CdSn2As2 (space group R-3m) was studied in r2SCAN+rVV10, where its formation energy equals -0.10 eV/atom. TiW₂N₃ (space group P6₃mc) was studied in TM (remark: doubtful: it includes the strain energy of another functional's geometry), where its formation energy equals -0.47 eV/atom. Within DFT (PBEsol), Na2CaZnF6 (space group Fm-3m) is found to have a formation energy of -2.84 eV/atom. Ga₂Al₂BAs₅ (space group R3m) was studied in DFT (r2SCAN), where its formation energy equals -0.32 eV/atom. K₂LaYO₄ (space group P2/m) was studied in DFT (PBEsol), where its formation energy equals -2.78 eV/atom. Within MACE-MPA-0 (machine-learned potential), LaNiRuSn₂ (space group I4̄m2) is found to have a formation energy of -0.41 eV/atom. Within DFT (PBEsol), ZrTiGe2Si2 (space group C2) is found to have a formation energy of -0.58 eV/atom. Within MACE-MPA-0 (machine-learned potential), CrPd4 (space group I4/m) (remark: not the ground state) is found to have a formation energy of -0.05 eV/atom. Within hybrid DFT (HSE06), RhIn2 (space group P4/mmm) is found to have a formation energy of -0.50 eV/atom. Within hybrid DFT (HSE06), TiAg₂ (space group P6/mmm) is found to have a formation energy of 0.17 eV/atom. Rb₂CrH₅ (space group P4/mmm) was studied in hybrid DFT (HSE06) (remark: not the ground state), where its formation energy equals -0.21 eV/atom. Within r2SCAN+D3(BJ), Li₆YLuP₄ (space group C2/m) is found to have a formation energy of -1.19 eV/atom. Within r2SCAN+rVV10, AlInSi₂O₇ (space group C2) is found to have a formation energy of -2.86 eV/atom. Within DFT (r2SCAN), ZnAsP (space group I2₁2₁2₁) is found to have a formation energy of -0.17 eV/atom. LaScP (space group I4/mmm) was studied in vdW-DF-cx, where its formation energy equals -1.12 eV/atom. Within hybrid DFT (HSE06), La₄Cu₂O (space group I4/mmm) is found to have a formation energy of -0.89 eV/atom.